Simulation summary

crystal & system & method & remark & result \\
\hline
amorphous GeSe2 & one NH3 molecule, at one cell's bottleneck, centred 2.15 Å from the nearest atom of the undisturbed glass, closest contact H to Se 2.62 Å & transition-state theory on r²SCAN+rVV10 & not checked against measurements; a learned potential made the glass; may hold only below about 10^2 Pa; one of the path's saddles is unconfirmed, so the barrier may be too low; a lower path may be missing; uncertain by an order of magnitude or more; a real film may be far more permeable & cell-specific log10 permeability (mol/(m s Pa), dilute gas, T = 25 °C) -20.3 \\
a-CaMgSi$_2$O$_6$ & one triplet O2 molecule, at one cell's bottleneck, in a ring of 2 Ca, 4 Si and 6 O atoms, centred 1.47 Å from the nearest atom of the undisturbed glass, closest contact O to O 2.34 Å & transition-state theory on r²SCAN+rVV10 & not checked against measurements; a learned potential made the glass; bonds of the glass change; the search can miss sites where the gas takes an electron or reacts; uncertain by an order of magnitude or more; a real film may be far more permeable & cell-specific log10 permeability (mol/(m s Pa), dilute gas, T = 25 °C) -41.6; cell-specific log10 permeability (mol/(m s Pa), dilute gas, T = 200 °C) -31.9; cell-specific log10 permeability (mol/(m s Pa), dilute gas, T = 400 °C) -26.9; cell-specific log10 permeability (mol/(m s Pa), dilute gas, T = 900 °C) -21.7 \\
a-La$_2$Si$_2$O$_7$ & one H2O molecule & transition-state theory on PBE0-D3(BJ) on r²SCAN+rVV10 geometries & not checked against measurements; a learned potential made the glass; for the intact gas, which may also react with the glass; uncertain by an order of magnitude or more; a real film may be far more permeable; in some cells what the saddle joins is unconfirmed, or the barrier is only a lower bound for its path, or a lower path may be missing & log10 permeability in mol/(m s Pa) at 200 °C (dilute-gas limit, median of 5 cells) -25.5; log10 permeability in mol/(m s Pa) at 400 °C (dilute-gas limit, median of 5 cells) -22.9; log10 permeability in mol/(m s Pa) at 900 °C (dilute-gas limit, median of 5 cells) -20.1 \\
a-SnO$_2$ & one Ne atom & transition-state theory on r²SCAN on r²SCAN+rVV10 geometries & not checked against measurements; a learned potential made the glass; uncertain by an order of magnitude or more; a real film may be far more permeable & log10 permeability in mol/(m s Pa) at 25 °C (dilute-gas limit, median of 5 cells) -63.1; log10 permeability in mol/(m s Pa) at 200 °C (dilute-gas limit, median of 5 cells) -44.9; log10 permeability in mol/(m s Pa) at 400 °C (dilute-gas limit, median of 5 cells) -35.7 \\